Computed values

When LaCu4In in F-43m is calculated with GGA-PBEsol, the bulk modulus B0 is 106 GPa.
When W substituting for Mo (site 2 of 4) in a sheet of TiMo4S8Se2 (1 in 8) is calculated with HSEsol (remark: doubtful), the electron affinity is 5.68 eV.
When a (100) slab of Sr2NbO4 in I4/mmm (4.0 Å thin film) is calculated with GGA-PBEsol, the electron work function is 2.28 eV.
When a (10-10) slab of NaTl2CrCl6 in P-3m1 (6.0 Å thin film) is calculated with HSE, the net magnetization is 0.30 μB per atom.
We ran GGA-PBEsol on Al_Cu⁰ in Ru2PtCuAl2 in Cmmm (periodic cell with 24 atoms) and found that its DOS within ~0.4 eV of EF is 0.692 states/eV per atom.
When the (010) surface of Ti6MoCo5 in Cmmm (6.3 Å film) is calculated with vdW-DF-C09 (remark: doubtful: it includes the strain energy of another functional's geometry), the γ_surf is 2.59 J/m2.
When the (100) surface of MgCd4Se5 in I-4 (19.1 Å film) is calculated with BEEF-vdW, the computed band gap Eg is 0.59 eV.
We ran GGA-PBEsol on V_B⁰ in CaCo3B2 in P6/mmm (periodic cell with 36 atoms) and found that its DOS within ~0.4 eV of EF is 0.690 states/eV per atom.
We ran HISS on Fe8Co2Si in C2/m and found that its DOS within ~0.4 eV of EF is 0.261 states/eV per atom, its spin polarization near EF is -24.42 % and its max. atomic spin moment ms is 3.078 μ_B.
When Al substituting for Si (site 3 of 5) in Sn6GeSi5 in Pm (1 in 10) is calculated with HSE, the substitution energy E_sub is 0.07 eV.
We ran r²SCAN+SOC on a (100) slab of CaIr2GaSi in P4/nmm (6.2 Å thin film) and found that its γ_surf is 1.60 J/m2.
We ran r²SCAN on a (010) slab of MoPt5 in Cmmm (5.9 Å thin film) and found that its DOS within ~0.2 eV of EF is 1.359 states/eV per atom.
We ran DFT-LDA on a (110) slab of Zr3GaN in Cmcm (12.9 Å thin film) (remark: doubtful: it includes the strain energy of another functional's geometry) and found that its γ_surf is 2.35 J/m2.
We ran GGA-PBEsol on Tl2ReCl2Br4 in C2/m (remark: not the ground state) and found that its heat of formation is -0.75 eV atom⁻¹.
When a (100) slab of NaBGeO4 in I-4 (12.1 Å thin film) is calculated with vdW-DF-cx, the VBM depth below vacuum is 6.44 eV.
We ran PBEsol+DMFT on the (010) surface of Ta2VO6 in C2/m (3.7 Å film) and found that its maximum long-time d-shell magnetic moment in the paramagnetic phase is 2.929 μ_B and its highest instantaneous on-site magnetic moment of the d electrons is 3.000 μ_B.
We ran PET-OMat-S (machine-learned potential) on a neutral Mg vacancy (next to 12 Mg) in Mg7Al in I4/mmm (40-atom cell, Al-rich) and found that its formation energy is 0.73 eV.
When Pb3CdS4 in Imm2 is calculated with SG4, the computed band gap Eg is 1.02 eV.
When W_V⁰ in Nb2VWC3 in R3m (periodic cell with 28 atoms) is calculated with r²SCAN, the DOS within ~0.4 eV of EF is 0.373 states/eV per atom.
When H_O in CrGaB2O6 in R-3 (1 out of 24) is calculated with HSE (remark: doubtful), the computed width of the largest electronic gap close to EF is 2.165 eV.
When a (11-20) slab of NiAgCu2 in R3m (3.9 Å thin film) is calculated with r²SCAN, the net magnetization is 0.15 μB per atom.
When Hg2AsCl2 in C2/m is calculated with HSE, the computed width of the largest electronic gap close to EF is 2.213 eV and the computed energy gap between occupied and unoccupied states is 2.213 eV.
We ran GGA-PBEsol on V_O⁰ in manganous oxide in R-3m (28-atom supercell at -3.6% (0001) epitaxial strain) and found that its mean radial displacement of the defect's first coordination shell (positive outward) is -0.141 Å and its largest displacement of a host atom is 0.141 Å.
When TiRh2Fe in C2/m is calculated with GGA-PBEsol, the bulk modulus B0 is 203 GPa.